DFT results

Calculations on F2 Na4 Ni1 O7 P2 in Imma, #74 with r2SCAN+U yield an electron DOS mass mde of 24 m₀, a CB effective density of states at 300 K of 2.9e+21 cm⁻³, an energy separation to the next conduction band of the same spin of 0.08 eV, a hole effective mass mh* of 18 m₀, a hole density-of-states effective mass of 11 m₀ and an effective density of states in the valence band at 300 K of 9.2e+20 cm⁻³.
With r2SCAN+rVV10, we obtain for C3H3AgN2 in Pbca, #61 an electron DOS mass mde of 1.8 m₀, a CB effective density of states at 300 K of 6.2e+19 cm⁻³, an energy of the next conduction band above the lowest one of 0.00 eV, a hole effective mass mh* of 4.3 m₀, a hole density-of-states effective mass of 6.6 m₀ and an effective density of states in the valence band at 300 K of 4.3e+20 cm⁻³.
Calculations on Br2 Cl1 Cu2 Tl1 in Cmcm, #63 with r2SCAN+rVV10 yield an electron DOS mass mde of 0.62 m₀, a CB effective density of states at 300 K of 1.2e+19 cm⁻³, an energy of the next conduction band above the lowest one of 0.51 eV, a hole effective mass mh* of 4.5 m₀, a hole density-of-states effective mass of 7.0 m₀ and an effective density of states in the valence band at 300 K of 4.6e+20 cm⁻³.
With r2SCAN, we obtain for Ba2 Na1 O6 Pu1 in Fm-3m, #225 an electron DOS mass mde of 24 m₀, a CB effective density of states at 300 K of 2.9e+21 cm⁻³, an energy separation to the next conduction band of the same spin of 0.00 eV, a hole effective mass mh* of 11 m₀, a hole density-of-states effective mass of 18 m₀ and an effective density of states in the valence band at 300 K of 1.9e+21 cm⁻³.
With r2SCAN+rVV10, we obtain for Ba1 Cu1 La1 S2 Se1 in Cmcm, #63 an electron DOS mass mde of 0.78 m₀, a CB effective density of states at 300 K of 1.7e+19 cm⁻³, an energy of the next conduction band above the lowest one of 0.45 eV, a hole effective mass mh* of 1.3 m₀, a hole density-of-states effective mass of 1.4 m₀ and an effective density of states in the valence band at 300 K of 4.3e+19 cm⁻³.
With r2SCAN, we obtain for B3 H4 N1 O5 in C2/c, #15 an electron DOS mass mde of 0.63 m₀, a CB effective density of states at 300 K of 1.2e+19 cm⁻³, an energy of the next conduction band above the lowest one of 1.23 eV, a hole effective mass mh* of 4.3 m₀, a hole density-of-states effective mass of 5.0 m₀ and an effective density of states in the valence band at 300 K of 2.8e+20 cm⁻³.
With r2SCAN+rVV10, we obtain for Ag4 Hf1 Se4 in I-42m, #121 an electron DOS mass mde of 0.28 m₀, a CB effective density of states at 300 K of 3.7e+18 cm⁻³, an energy of the next conduction band above the lowest one of 1.38 eV, a hole effective mass mh* of 1.6 m₀, a hole density-of-states effective mass of 4.3 m₀ and an effective density of states in the valence band at 300 K of 2.3e+20 cm⁻³.
With r2SCAN+rVV10, we obtain for Br5 Cl2 Hg2 Rb3 in I4/mmm, #139 an electron DOS mass mde of 0.47 m₀, a CB effective density of states at 300 K of 8e+18 cm⁻³, an energy of the next conduction band above the lowest one of 1.73 eV, a hole effective mass mh* of 0.66 m₀, a hole density-of-states effective mass of 1.8 m₀ and an effective density of states in the valence band at 300 K of 6.2e+19 cm⁻³.
With r2SCAN, we obtain for Al3 Ca2 O13 Si3 in P21/m, #11 an electron DOS mass mde of 2.2 m₀, a CB effective density of states at 300 K of 7.9e+19 cm⁻³, an energy separation to the next conduction band of the same spin of 0.20 eV, a hole effective mass mh* of 2.8 m₀, a hole density-of-states effective mass of 2.5 m₀ and an effective density of states in the valence band at 300 K of 9.9e+19 cm⁻³.
Calculations on C6H16N2S4W in P-1 with r2SCAN+rVV10 yield an electron DOS mass mde of 3.3 m₀, a CB effective density of states at 300 K of 1.5e+20 cm⁻³, an energy of the next conduction band above the lowest one of 0.04 eV, a hole effective mass mh* of 2.6 m₀, a hole density-of-states effective mass of 4.2 m₀ and an effective density of states in the valence band at 300 K of 2.1e+20 cm⁻³.
Calculations on Ca1 Cd1 I1 Sb1 in R-3m, #166 with r2SCAN+rVV10 yield an electron DOS mass mde of 0.39 m₀, a CB effective density of states at 300 K of 6.2e+18 cm⁻³, an energy of the next conduction band above the lowest one of 0.92 eV, a hole effective mass mh* of 0.66 m₀, a hole density-of-states effective mass of 1.6 m₀ and an effective density of states in the valence band at 300 K of 5e+19 cm⁻³.
Calculations on Cd4 S1 Se3 in Pmn21, #31 with r2SCAN+rVV10 yield an electron DOS mass mde of 0.11 m₀, a CB effective density of states at 300 K of 9.7e+17 cm⁻³, an energy of the next conduction band above the lowest one of 1.46 eV, a hole effective mass mh* of 1.1 m₀, a hole density-of-states effective mass of 1.6 m₀ and an effective density of states in the valence band at 300 K of 5e+19 cm⁻³.
With r2SCAN+rVV10, we obtain for CeOBr2 in P63/mmc an electron DOS mass mde of 46 m₀, a CB effective density of states at 300 K of 7.9e+21 cm⁻³, an energy of the next conduction band above the lowest one of 0.00 eV, a hole effective mass mh* of 1.7 m₀, a hole density-of-states effective mass of 3.5 m₀ and an effective density of states in the valence band at 300 K of 1.7e+20 cm⁻³.
Calculations on AgTaF6 in P-31c with r2SCAN yield an electron DOS mass mde of 7.3 m₀, a CB effective density of states at 300 K of 4.9e+20 cm⁻³, an energy of the next conduction band above the lowest one of 0.00 eV, a hole effective mass mh* of 9.8 m₀, a hole density-of-states effective mass of 18 m₀ and an effective density of states in the valence band at 300 K of 1.9e+21 cm⁻³.
Calculations on Ba2 Br6 Mn1 in P21/c, #14 with r2SCAN+U+rVV10 yield an electron DOS mass mde of 2.3 m₀, a CB effective density of states at 300 K of 8.5e+19 cm⁻³, an energy separation to the next conduction band of the same spin of 0.19 eV, a hole effective mass mh* of 40 m₀, a hole density-of-states effective mass of 16 m₀ and an effective density of states in the valence band at 300 K of 1.6e+21 cm⁻³.
With r2SCAN, we obtain for Li3ReH8 in I-42m an electron DOS mass mde of 1.9 m₀, a CB effective density of states at 300 K of 6.5e+19 cm⁻³, an energy of the next conduction band above the lowest one of 0.66 eV, a hole effective mass mh* of 3.0 m₀, a hole density-of-states effective mass of 8.0 m₀ and an effective density of states in the valence band at 300 K of 5.7e+20 cm⁻³.
Calculations on Eu1 Ge2 K1 O6 in C2/c, #15 with r2SCAN yield an electron DOS mass mde of 11 m₀, a CB effective density of states at 300 K of 9.2e+20 cm⁻³, an energy separation to the next conduction band of the same spin of 0.00 eV, an energy of the opposite-spin conduction band minimum above the CBM of 3.37 eV, a hole effective mass mh* of 29 m₀ and a hole density-of-states effective mass of 9.0 m₀.
Calculations on Ba2Mg2CuP3 in P63/mmc with r2SCAN yield an electron DOS mass mde of 3.3 m₀, a CB effective density of states at 300 K of 1.5e+20 cm⁻³, an energy of the next conduction band above the lowest one of 0.00 eV, a hole effective mass mh* of 0.51 m₀, a hole density-of-states effective mass of 1.3 m₀ and an effective density of states in the valence band at 300 K of 3.8e+19 cm⁻³.
With r2SCAN+U, we obtain for NaNi2Mo2O10H3 in C2/m an electron DOS mass mde of 8.4 m₀, a CB effective density of states at 300 K of 6.1e+20 cm⁻³, an energy separation to the next conduction band of the same spin of 0.00 eV, a hole effective mass mh* of 3.9 m₀, a hole density-of-states effective mass of 7.1 m₀ and an effective density of states in the valence band at 300 K of 4.8e+20 cm⁻³.
With r2SCAN+rVV10, we obtain for CsAgHfSe3 in P21/m an electron DOS mass mde of 1.3 m₀, a CB effective density of states at 300 K of 3.7e+19 cm⁻³, an energy of the next conduction band above the lowest one of 0.22 eV, a hole effective mass mh* of 0.73 m₀, a hole density-of-states effective mass of 1.4 m₀ and an effective density of states in the valence band at 300 K of 4e+19 cm⁻³.
With r2SCAN, we obtain for Ge1 O5 Pb3 in P21, #4 an electron DOS mass mde of 1.0 m₀, a CB effective density of states at 300 K of 2.6e+19 cm⁻³, an energy of the next conduction band above the lowest one of 0.30 eV, a hole effective mass mh* of 1.8 m₀, a hole density-of-states effective mass of 2.2 m₀ and an effective density of states in the valence band at 300 K of 8.3e+19 cm⁻³.
With r2SCAN, we obtain for Gd1 O3 Y1 in Pnma, #62 an electron DOS mass mde of 21 m₀, a CB effective density of states at 300 K of 2.5e+21 cm⁻³, an energy separation to the next conduction band of the same spin of 0.00 eV, a hole effective mass mh* of 4.3 m₀, a hole density-of-states effective mass of 3.6 m₀ and an effective density of states in the valence band at 300 K of 1.7e+20 cm⁻³.
With r2SCAN+rVV10, we obtain for Tl3La2NpTe6 in C2/m an electron DOS mass mde of 2.5 m₀, a CB effective density of states at 300 K of 9.8e+19 cm⁻³, an energy separation to the next conduction band of the same spin of 0.03 eV, a hole effective mass mh* of 0.34 m₀, a hole density-of-states effective mass of 0.33 m₀ and an effective density of states in the valence band at 300 K of 4.7e+18 cm⁻³.
Calculations on Ba2 Ce1 Na1 Se4 in P2/m, #10 with r2SCAN+rVV10 yield an electron DOS mass mde of 0.49 m₀, a CB effective density of states at 300 K of 8.5e+18 cm⁻³, an energy separation to the next conduction band of the same spin of 0.47 eV, an energy of the opposite-spin conduction band minimum above the CBM of 0.10 eV, a hole density-of-states effective mass of 18 m₀ and an effective density of states in the valence band at 300 K of 2e+21 cm⁻³.
Calculations on Ba1 Ca1 F6 Mg1 in P-31c, #163 with r2SCAN yield an electron DOS mass mde of 0.56 m₀, a CB effective density of states at 300 K of 1.1e+19 cm⁻³, an energy of the next conduction band above the lowest one of 1.07 eV, a hole effective mass mh* of 11 m₀, a hole density-of-states effective mass of 10 m₀ and an effective density of states in the valence band at 300 K of 8e+20 cm⁻³.
With r2SCAN, we obtain for Ag2 Be1 S4 Sn1 in I-42m, #121 an electron DOS mass mde of 0.22 m₀, a CB effective density of states at 300 K of 2.6e+18 cm⁻³, an energy of the next conduction band above the lowest one of 1.71 eV, a hole effective mass mh* of 0.96 m₀, a hole density-of-states effective mass of 2.2 m₀ and an effective density of states in the valence band at 300 K of 8.1e+19 cm⁻³.
Calculations on rubidium superoxide in Immm, #71 with r2SCAN yield an electron DOS mass mde of 2.0 m₀, a CB effective density of states at 300 K of 7e+19 cm⁻³, an energy of the opposite-spin conduction band minimum above the CBM of 3.90 eV, a hole effective mass mh* of 3.9 m₀, a hole density-of-states effective mass of 3.0 m₀ and an effective density of states in the valence band at 300 K of 1.3e+20 cm⁻³.
With r2SCAN+rVV10, we obtain for Br1 Cl1 H1 Na3 in P21/m, #11 an electron DOS mass mde of 1.4 m₀, a CB effective density of states at 300 K of 4.3e+19 cm⁻³, an energy of the next conduction band above the lowest one of 1.22 eV, a hole effective mass mh* of 10 m₀, a hole density-of-states effective mass of 14 m₀ and an effective density of states in the valence band at 300 K of 1.3e+21 cm⁻³.
Calculations on F4 Mg1 Ni1 in I41md, #109 with r2SCAN+U yield an electron DOS mass mde of 6.7 m₀, a CB effective density of states at 300 K of 4.3e+20 cm⁻³, an energy separation to the next conduction band of the same spin of 0.08 eV, a hole effective mass mh* of 8.0 m₀, a hole density-of-states effective mass of 10 m₀ and an effective density of states in the valence band at 300 K of 8.3e+20 cm⁻³.
With r2SCAN+U, we obtain for Co2FePaO6 in R3 an electron DOS mass mde of 16 m₀, a CB effective density of states at 300 K of 1.6e+21 cm⁻³, an energy separation to the next conduction band of the same spin of 0.02 eV, an energy of the opposite-spin conduction band minimum above the CBM of 0.59 eV, a hole effective mass mh* of 8.1 m₀ and a hole density-of-states effective mass of 10 m₀.
With r2SCAN+rVV10, we obtain for Na2Ag2PaTe4 in C2/m an electron DOS mass mde of 2.5 m₀, a CB effective density of states at 300 K of 1e+20 cm⁻³, an energy separation to the next conduction band of the same spin of 0.18 eV, a hole density-of-states effective mass of 19 m₀, an effective density of states in the valence band at 300 K of 2.2e+21 cm⁻³ and a splitting between the top valence band and the next same-spin band of 0.28 eV.
Calculations on Cs2HoYSe4 in P2/m with r2SCAN+rVV10 yield an electron DOS mass mde of 1.1 m₀, a CB effective density of states at 300 K of 2.9e+19 cm⁻³, an energy of the next conduction band above the lowest one of 0.00 eV, a hole effective mass mh* of 0.74 m₀, a hole density-of-states effective mass of 1.5 m₀ and an effective density of states in the valence band at 300 K of 4.4e+19 cm⁻³.